DFT results

Mn3 Ta1 (Fm-3m), (331) face by r²SCAN → surface energy per unit area 2.08 J/m^2
chalcopyrite cadmium silicon arsenide by PBEsol, with HSE06's band energies → acoustic-phonon resistivity share ρac/ρ for electrons (nearest 5%) 5 %, τm (electrons) 230 fs, electron mobility along the highest-mobility axis (full matrix elements) 5000 cm² V⁻¹ s⁻¹, magnitude of the Seebeck coefficient at an electron concentration of 10¹⁸ cm⁻³ in that model 170 μV/K, conduction-band density-of-states mass from the HSE06 band structure 0.09 m_e, μe ⊥ c (tetragonal, trigonal or hexagonal) 4100 cm² V⁻¹ s⁻¹
In2 Mg2 S4 Se1 (P-3m1) by r2SCAN+rVV10 → shear modulus 20 GPa, E 53 GPa
PrY3Zn2 (P21/m) by r²SCAN → ΔHf -0.24 eV/atom
GST124 (R3m) by r2SCAN+rVV10 → crystal density 6.30 g/cm3, energy relative to competing phases 15 meV/atom, cohesive energy per atom 2.91 eV/atom [experiment: GeSb2Te4 (stable, layered, R-3m): density 6.467 g/cm³ (calculated from lattice parameters)]
Hg2SnGeAs4 (I-4) by r2SCAN+rVV10 → ΔHf -0.01 eV/atom
Y3AlO6 (Pnnm) by r²SCAN → net magnetic moment μ 0.00 μB per atom
Al1 Ga1 O3 (Pna2_1) by r2SCAN+rVV10 → total (electronic + ionic) dielectric constant 12.9
As4 Ge1 Hg1 In2 (I-42m), (114) face by r2SCAN+rVV10 → surface energy per unit area 0.72 J/m^2
normal spinel magnesium aluminate, gap: G0W0 by r2SCAN with the gap of G0W0 from r2SCAN, with independent particles → highest principal refractive index n_max (λ → ∞) 1.62, Wemple–DiDomenico oscillator energy 15.9 eV
BeCdSn2P4 (I-4) by PBEsol, with the gap widened to HSE06's → ε∞ (scissor-corrected to the HSE06 gap) 10.1, static dielectric constant with the band gap corrected to the HSE06 value 12.4
wolframite-type nickel tungstate by r2SCAN+U → Debye average elastic wave velocity (vm) 3.40 km/s, max. P-wave velocity VP over all directions 6.85 km/s, slowest speed of sound in any crystal direction 2.30 km/s, acoustic impedance Z (polycrystal) 46.6 MRayl, Cahill minimum thermal conductivity κ_min at 300 K 1.16 W/m-K